Calculated properties

With linear response in PBEsol, with spin-orbit coupling, we obtain for the lead niobium sulfide PbNbS2 (space group P-6m2) an electron-phonon coupling constant λ including spin-orbit coupling of 0.45.